Simulation summary

[GGA-PBEsol] FLi4N (I41/a) (remark: doubtful): hole eff. mass (directional harmonic avg.) = 4.243 mₑ